α-GaPO4 (P3121), +4.5% shear strain between [1-100] and [0001]
functional: DFT (PBEsol)
energy relative to the unstrained cell: 2.887 meV/atom
shear stress: 1.630 GPa

cotunnite (PbCl2) (Pnma, #62), (001)-plane biaxial strain: +3%
functional: DFT (r2SCAN)
remark: doubtful
electron effective mass: 1.08 electron masses

CdSnO2 (cadmium tin oxide) (P4/nmm, #129), at a pressure of 1 GPa
functional: GLLB-SC
calculated smallest direct gap: 1.881 eV

GeBiSbSe4 (I-4m2, #119), at a pressure of 4 GPa
functional: DFT (PBEsol)
volume: 24.7 Å³ per atom

ordered AlAs0.2Sb0.8 (P4/mmm, #123)
functional: PET-OMAD-S (machine-learned potential)
volume: 20.9 Å³ per atom

Nb-Mo compound NbMo3 (Cmmm, #65), +1% uniaxial deformation along [010]
functional: DFT (LDA)
density of states within about 0.2 eV of the Fermi level: 0.516 states/eV per atom
mean Fermi velocity: 7.099 10⁵ m/s

Ti2HgC2 (titanium mercury carbide) (P4mm, #99), -1.5% uniaxial deformation along [110]
functional: DFT (r2SCAN)
density of states within about 0.2 eV of the Fermi level: 0.243 states/eV per atom

ordered Sr0.5Ca0.5GaHF4 (I4/mmm, #139), (100)-plane biaxial strain: +1%
functional: PET-OMat-S (machine-learned potential)
volume: 14.1 Å³ per atom